r2SCAN run on ErInO3 (Ibca) finished: Fröhlich coupling constant for electrons = 1.33, Fröhlich polaron binding energy for electrons = 93.9 meV, electron large-polaron effective mass = 0.420 m_0, mode-averaged longitudinal polar-optical phonon energy = 70 meV, ε_∞ (polaron model input) = 3.99, total (electronic + ionic) dielectric constant used for polaron modeling = 11.6